DFT results

Si vacancy near the interface of SiO<sub>2</sub> on the (11-20) face of 4H-SiC, 0.7 Å from interface 2 inside the 4H-SiC, coordinated by 3 C and 1 O by HSE06 (remark: one site in one model; the defect moves or rebonds away from this site; includes a wider rearrangement of the stack; its rebonding leaves an atom further out short of a bond; this method missed its lab check) → (+1/-1) charge transition level above the VBM of 4H-SiC 2.31 eV, +1/-1 transition level below the CBM of 4H-SiC 0.83 eV, E<sub>t</sub> − E<sub>v</sub> (+1/-1), a-SiO<sub>2</sub> 4.42 eV, E<sub>c</sub> − E(+1/-1), amorphous SiO<sub>2</sub> 3.06 eV, (-1/-2) charge transition level above the VBM of 4H-SiC 2.66 eV, -1/-2 transition level below the CBM of 4H-SiC 0.47 eV